Computed values

Compound; Symmetry; Case; Functional; Formation energy from the elements [eV atom⁻¹]
monoclinic GaGeF7; No. 5; no spin; r²SCAN+U+rVV10; -2.70
monoclinic CrPt3CuS5; No. 12; -; r²SCAN+rVV10; -0.57
tetragonal Zn5Co4; No. 139; -; r²SCAN; 0.03
tetragonal Cr2GeO5; No. 76; -; r²SCAN+U; -2.16
tetragonal SnBiYO6; No. 102; -; r²SCAN+rVV10; -2.10
tetragonal V3O4; No. 141; -; r²SCANh; -2.76
triclinic IrScS3; No. 2; -; r²SCAN+rVV10; -1.32
VAl; Cmmm; -; r²SCAN; -0.31
orthorhombic Mn2P; No. 63; -; r²SCAN; -0.33
monoclinic Zn2O; No. 4; -; r²SCAN; -1.04
Zn2Ga2Al2As4SeS; P3m1; -; HSE06; -0.64
rhombohedral Cr2ScAs3; No. 160; -; r²SCAN+rVV10; -0.78
monoclinic ScGeBO5; No. 14; -; r²SCAN; -2.67
tetragonal V5O12; No. 82; -; r²SCAN; -2.47
triclinic CuY3O5; No. 2; -; r²SCAN; -3.21
orthorhombic Ga8Ni3Co4Li3; No. 65; -; PBEsol; -0.31